{"compound": "Al2SbAs", "space_group": "P-4m2", "system": "Ir on Al's site, an ordered alloy", "method": "r²SCAN+rVV10 with HSE06 band edges", "E_ZPL (electron capture, initial charge +1) [eV]": 0.88, "dFC (electron capture, initial charge state +1) [eV]": 0.15, "average phonon energy ⟨ħω⟩ for electron trapping at a defect of charge +1 [meV]": 27, "Huang–Rhys factor (lower bound) for electron capture in the +1 charge state": 5.8, "classical nonradiative multiphonon (NMP) barrier for electron capture in charge state +1 [eV]": 0.85, "free-to-bound emission linewidth at 300 K (electron capture in charge state +1) [eV]": 0.22}
{"compound": "MgZn7Se8", "space_group": "F-43m", "system": "Sn on Zn's site, an ordered alloy, on the 4b site with 4 Se neighbours at a mean 2.47 Å", "method": "HSE06", "E_ZPL (electron capture, initial charge +2) [eV]": 1.29, "dFC (electron capture, initial charge state +2) [eV]": 0.49, "average phonon energy ⟨ħω⟩ for electron trapping at a defect of charge +2 [meV]": 23, "Huang–Rhys factor (lower bound) for electron capture in the +2 charge state": 21.1, "classical nonradiative multiphonon (NMP) barrier for electron capture in charge state +2 [eV]": 0.32, "Eem (radiative e⁻ capture, initial charge +2) [eV]": 0.80}
{"compound": "cubic ordered Mg₀.₇₅Cd₀.₂₅Te", "space_group": "P4̄3m", "system": "Ge_{Te}, chemically ordered alloy", "method": "HSE06", "ZPL position for hole capture by a center of charge -1 [eV]": 1.47, "Franck–Condon relaxation energy on hole trapping by the -1 charge state [eV]": 0.51, "average vibrational quantum for hole capture by a center of charge -1 [meV]": 24, "lower-bound Huang-Rhys factor for capture of a hole by the defect with charge -1": 21.2, "ΔEb (classical, nonradiative hole capture, q = -1) [eV]": 0.45, "peak emission energy Eem for hole capture at charge -1 (if radiative) [eV]": 0.96}
{"compound": "rhombohedral Bi2Te3", "space_group": "R-3m", "system": "Ta on Bi's site", "method": "r²SCAN+rVV10 with HSE06 band edges", "remark": "a charge may not be stable; this method missed its lab check on levels", "ZPL position for hole capture by a center of charge +1 [eV]": 0.59, "Franck–Condon relaxation energy on hole trapping by the +1 charge state [eV]": 0.12, "full width at half maximum of the emission band at 300 K for hole capture at charge +1 [eV]": 0.19}
{"compound": "Si2CN4", "space_group": "Aea2", "system": "interstitial Ta", "method": "r²SCAN with HSE06 band edges + a polaron self-interaction correction", "remark": "a lower state may be missing", "E_ZPL (electron capture, initial charge 0) [eV]": 2.76, "dFC (electron capture, initial charge state 0) [eV]": 0.81, "average phonon energy ⟨ħω⟩ for electron trapping at a defect of charge 0 [meV]": 97, "Huang–Rhys factor (lower bound) for electron capture in the 0 charge state": 8.3, "classical nonradiative multiphonon (NMP) barrier for electron capture in charge state 0 [eV]": 1.17, "free-to-bound emission linewidth at 300 K (electron capture in charge state 0) [eV]": 0.68}
{"compound": "InAl3P4", "space_group": "P-43m", "system": "Na on In's site, an ordered alloy", "method": "HSE06", "E_ZPL (electron capture, initial charge -1) [eV]": 1.31, "dFC (electron capture, initial charge state -1) [eV]": 0.30, "average phonon energy ⟨ħω⟩ for electron trapping at a defect of charge -1 [meV]": 37, "Huang–Rhys factor (lower bound) for electron capture in the -1 charge state": 8.1, "classical nonradiative multiphonon (NMP) barrier for electron capture in charge state -1 [eV]": 0.86, "Eem (radiative e⁻ capture, initial charge -1) [eV]": 1.01}
{"compound": "GaAlSb2", "space_group": "P-4m2", "system": "Rh on Al's site, an ordered alloy", "method": "r²SCAN+rVV10 with HSE06 band edges", "remark": "a lower state may be missing", "E_ZPL (electron capture, initial charge +1) [eV]": 0.68}
{"compound": "cubic ordered In₀.₂₅Al₀.₇₅As", "space_group": "P4̄3m", "system": "Moᵢ, chemically ordered alloy", "method": "r²SCAN with HSE06 band edges", "remark": "a lower state may be missing", "E_ZPL (electron capture, initial charge +1) [eV]": 1.09, "dFC (electron capture, initial charge state +1) [eV]": 0.15, "average phonon energy ⟨ħω⟩ for electron trapping at a defect of charge +1 [meV]": 35, "Huang–Rhys factor (lower bound) for electron capture in the +1 charge state": 4.4, "classical nonradiative multiphonon (NMP) barrier for electron capture in charge state +1 [eV]": 1.44, "free-to-bound emission linewidth at 300 K (electron capture in charge state +1) [eV]": 0.22}
{"compound": "cubic ordered AlSb₀.₁₂₅As₀.₈₇₅", "space_group": "F4̄3m", "system": "H_{Sb}, chemically ordered alloy", "method": "r²SCAN with HSE06 band edges", "E_ZPL (electron capture, initial charge +2) [eV]": 0.90, "dFC (electron capture, initial charge state +2) [eV]": 0.49, "classical nonradiative multiphonon (NMP) barrier for electron capture in charge state +2 [eV]": 0.08}
{"compound": "zinc-blende GaSb", "space_group": "F-43m", "system": "Nb on Ga's site", "method": "DD-RSH-CAM", "remark": "an unsure finite-size correction", "ZPL position for hole capture by a center of charge -1 [eV]": 0.75, "Franck–Condon relaxation energy on hole trapping by the -1 charge state [eV]": 0.36, "peak emission energy Eem for hole capture at charge -1 (if radiative) [eV]": 0.39}
{"compound": "cubic dysprosium(III) oxide", "system": "Ni replacing Dy, site 8a, first coordination shell 6 × O, average site–O distance 2.28 Å", "method": "HSE06", "remark": "this method missed its lab check on levels", "E_ZPL (electron capture, initial charge 0) [eV]": 4.03, "dFC (electron capture, initial charge state 0) [eV]": 1.43, "average phonon energy ⟨ħω⟩ for electron trapping at a defect of charge 0 [meV]": 62, "Huang–Rhys factor (lower bound) for electron capture in the 0 charge state": 23.1, "classical nonradiative multiphonon (NMP) barrier for electron capture in charge state 0 [eV]": 1.19, "Eem (radiative e⁻ capture, initial charge 0) [eV]": 2.60}
{"compound": "monoclinic arsenic(III) selenide", "system": "Coᵢ", "method": "HSE06", "remark": "a lower state may be missing; this method missed its lab check on levels", "E_ZPL (electron capture, initial charge +2) [eV]": 1.48, "dFC (electron capture, initial charge state +2) [eV]": 0.12, "average phonon energy ⟨ħω⟩ for electron trapping at a defect of charge +2 [meV]": 19, "Huang–Rhys factor (lower bound) for electron capture in the +2 charge state": 6.3, "classical nonradiative multiphonon (NMP) barrier for electron capture in charge state +2 [eV]": 3.91, "Eem (radiative e⁻ capture, initial charge +2) [eV]": 1.36}
{"compound": "cubic ordered Ga₀.₂₅Al₀.₇₅P", "space_group": "P4̄3m", "system": "Pd_{Al}, chemically ordered alloy", "method": "DD-RSH-CAM", "E_ZPL (electron capture, initial charge 0) [eV]": 1.33, "dFC (electron capture, initial charge state 0) [eV]": 0.21, "average phonon energy ⟨ħω⟩ for electron trapping at a defect of charge 0 [meV]": 36, "Huang–Rhys factor (lower bound) for electron capture in the 0 charge state": 5.8, "classical nonradiative multiphonon (NMP) barrier for electron capture in charge state 0 [eV]": 1.51, "Eem (radiative e⁻ capture, initial charge 0) [eV]": 1.12}
{"compound": "zinc-blende ZnS", "space_group": "F-43m", "system": "In on Zn's site", "method": "HSE06", "remark": "a lower state may be missing; a charge may not be stable; this method missed its lab check on levels", "ZPL position for hole capture by a center of charge 0 [eV]": 3.20, "Franck–Condon relaxation energy on hole trapping by the 0 charge state [eV]": 0.67, "average vibrational quantum for hole capture by a center of charge 0 [meV]": 35, "lower-bound Huang-Rhys factor for capture of a hole by the defect with charge 0": 19.1, "ΔEb (classical, nonradiative hole capture, q = 0) [eV]": 2.41, "peak emission energy Eem for hole capture at charge 0 (if radiative) [eV]": 2.53}
{"compound": "tetragonal ordered Mg₀.₅Zn₀.₅Se", "space_group": "P4̄m2", "system": "P_{Zn}, chemically ordered alloy", "method": "HSE06", "ZPL position for hole capture by a center of charge 0 [eV]": 1.75, "Franck–Condon relaxation energy on hole trapping by the 0 charge state [eV]": 0.97, "average vibrational quantum for hole capture by a center of charge 0 [meV]": 15, "lower-bound Huang-Rhys factor for capture of a hole by the defect with charge 0": 63.0, "ΔEb (classical, nonradiative hole capture, q = 0) [eV]": 0.16, "peak emission energy Eem for hole capture at charge 0 (if radiative) [eV]": 0.79}
{"compound": "zinc-blende boron monophosphide", "system": "K_{B}", "method": "r²SCAN with HSE06 band edges", "remark": "not converged with the cell's size", "E_ZPL (electron capture, initial charge +1) [eV]": 1.13}
{"compound": "rutile germanium oxide", "space_group": "P4₂/mnm", "system": "Be_{Ge}", "method": "HSE06", "remark": "a charge may not be stable", "E_ZPL (electron capture, initial charge -1) [eV]": 2.80, "dFC (electron capture, initial charge state -1) [eV]": 1.45, "average phonon energy ⟨ħω⟩ for electron trapping at a defect of charge -1 [meV]": 63, "Huang–Rhys factor (lower bound) for electron capture in the -1 charge state": 22.8, "classical nonradiative multiphonon (NMP) barrier for electron capture in charge state -1 [eV]": 0.32, "Eem (radiative e⁻ capture, initial charge -1) [eV]": 1.35}
{"compound": "cubic ordered AlSb₀.₇₅As₀.₂₅", "space_group": "P4̄3m", "system": "Cr_{Al}, chemically ordered alloy", "method": "DD-RSH-CAM", "remark": "this method missed its lab check on levels", "E_ZPL (electron capture, initial charge 0) [eV]": 0.98, "dFC (electron capture, initial charge state 0) [eV]": 0.12, "average phonon energy ⟨ħω⟩ for electron trapping at a defect of charge 0 [meV]": 31, "Huang–Rhys factor (lower bound) for electron capture in the 0 charge state": 3.8, "classical nonradiative multiphonon (NMP) barrier for electron capture in charge state 0 [eV]": 1.57, "Eem (radiative e⁻ capture, initial charge 0) [eV]": 0.86}
{"compound": "cubic ordered Mg₀.₂₅Zn₀.₇₅Se", "space_group": "P4̄3m", "system": "Cr_{Mg}, chemically ordered alloy", "method": "r²SCAN with HSE06 band edges", "remark": "this method missed its lab check on levels", "E_ZPL (electron capture, initial charge +1) [eV]": 1.68, "dFC (electron capture, initial charge state +1) [eV]": 0.31, "average phonon energy ⟨ħω⟩ for electron trapping at a defect of charge +1 [meV]": 22, "Huang–Rhys factor (lower bound) for electron capture in the +1 charge state": 13.9, "classical nonradiative multiphonon (NMP) barrier for electron capture in charge state +1 [eV]": 1.52, "free-to-bound emission linewidth at 300 K (electron capture in charge state +1) [eV]": 0.31}
{"compound": "1T-HfS2", "space_group": "P-3m1", "system": "vanadium (V, which isn't a vacancy) on Hf's site", "method": "DD-RSH-CAM", "remark": "a charge may not be stable; this method missed its lab check on levels", "ZPL position for hole capture by a center of charge -2 [eV]": 1.89}
{"compound": "zinc-blende CdTe", "space_group": "F-43m", "system": "W on Cd's site", "method": "DD-RSH-CAM", "E_ZPL (electron capture, initial charge +2) [eV]": 1.17, "dFC (electron capture, initial charge state +2) [eV]": 0.33, "average phonon energy ⟨ħω⟩ for electron trapping at a defect of charge +2 [meV]": 15, "Huang–Rhys factor (lower bound) for electron capture in the +2 charge state": 21.9, "classical nonradiative multiphonon (NMP) barrier for electron capture in charge state +2 [eV]": 0.52, "Eem (radiative e⁻ capture, initial charge +2) [eV]": 0.84}
{"compound": "magnesium aluminum oxide spinel", "space_group": "Fd3̄m", "system": "Arᵢ", "method": "HSE06", "remark": "not converged with the cell's size; a lower state may be missing; the carriers may be the host's own; a charge may not be stable; this method missed its lab check on levels", "E_ZPL (electron capture, initial charge +1) [eV]": 4.44, "dFC (electron capture, initial charge state +1) [eV]": 2.12, "average phonon energy ⟨ħω⟩ for electron trapping at a defect of charge +1 [meV]": 84, "Huang–Rhys factor (lower bound) for electron capture in the +1 charge state": 25.4, "classical nonradiative multiphonon (NMP) barrier for electron capture in charge state +1 [eV]": 0.63, "Eem (radiative e⁻ capture, initial charge +1) [eV]": 2.31}
{"compound": "rhombohedral bismuth triselenide", "system": "Feᵢ", "method": "r²SCAN+rVV10 with HSE06 band edges", "remark": "a lower state may be missing; this method missed its lab check on levels", "ZPL position for hole capture by a center of charge +2 [eV]": 0.42}